Computed values

Cl at the Σ19 (116)[1-10] symmetric tilt grain boundary in bcc Mo, one solute atom per 0.61 nm² | GGA-PBEsol (remark: only its sign in r2SCAN was checked against measurements) | Rice-Wang change in the work of separation per solute atom (negative if embrittling) (solute at its most stable site on either fracture surface) -2.87 eV
S at the fcc Cu Σ5 (310)[001] symmetric tilt GB, one solute per 0.81 nm² of boundary area | RPBE (remark: only its sign in r2SCAN was checked against measurements) | Rice-Wang change in the work of separation per solute atom (negative if embrittling) (solute left where the cleavage finds it) -1.52 eV